Simulation summary

Al7BN8 in Cm, platinum-on-boron substitution (PtB), ordered phase of the alloy by DFT (r2SCAN) (remark: this charge state isn't settled) → Pt–N nearest-neighbour bond length for charge 0 2.10 Å, off-center displacement of Pt (charge state 0) 0.35 Å, Pt–N nearest-neighbour bond length for charge -1 2.11 Å, off-center displacement of Pt (charge state -1) 0.40 Å